monolayer Ga2Se3 in the α-In2Se3 structure, relaxed from a polar start, fourfold metal below and sixfold above / r2SCAN+rVV10 (remark: not checked against measurements) / shortest Ga–Se interatomic distance for Ga with 4 neighbours: 2.32 angstrom / longest Ga–Se contact around Ga in 4-fold coordination: 2.46 angstrom / shortest Ga–Se interatomic distance for Ga with 6 neighbours: 2.50 angstrom / longest Ga–Se contact around Ga in 6-fold coordination: 2.70 angstrom